DFT results

an unsupported 6-cation-layer Hf₀.₅Zr₀.₅O₂ (001) slab cleaved from the tetragonal P42/nmc phase (indices based on a 3.6 × 3.6 × 5.2 Å unit cell, alternating Hf/Zr layers, 2 extra O (peroxo) per 26 Å² on each side) was studied in HSE06 on r2SCAN+rVV10 geometries (remark: not checked against measurements; the k-mesh can miss a band edge), where its E_vac − E_CBM(bulk) averaged over both faces equals 4.30 eV. An In atom (bonded to 5 O; 3.89 Å from the defect) at an O vacancy (charge 0; the missing O was bonded to 1 In, 2 Ga and 1 Zn; nearest metals In at 1.7 Å, Ga at 2.0 Å, Zn at 2.1 Å, Ga at 2.2 Å and In at 3.7 Å) in amorphous In-Ga-Zn oxide (In:Ga:Zn = 3:1:2) was studied in LAK on r2SCAN geometries (remark: such values missed their lab check, which had only other elements; a learned potential made the glass; it may ionize in a larger cell), where its ¹¹⁵In NMR quadrupolar coupling parameter C_Q equals 92 MHz. Within TASK, pseudomorphic Al₀.₂₅Ga₀.₇₅N/GaN(0001) heterostructure (GaN–Al₀.₂₅Ga₀.₇₅N interface 2, at the nitrogen face (000-1) of GaN) (remark: the alloy is an ordered stand-in; not checked against measurements) is found to have a conduction band offset (CBM of Al0.25Ga0.75N less that of GaN) of 0.35 eV. The Si-vacancy pair (Si(Zn)–V(Zn)) in wurtzite ZnO (charge +2, spin 1, about Cs symmetry, nucleus: Zn with 4 O at 1.94 to 2.00 Å, 2.0 Å from the atom with the most spin, mean of 2 alike, the lower in isotropic coupling's size of 2 such) was studied in HSE06 (remark: the isotropic part lacks core polarization), where its isotropic part of the zinc-67 hyperfine coupling equals -9.68 MHz and its ⁶⁷Zn anisotropic hyperfine constant b (A∥ = a + 2b) equals -0.93 MHz.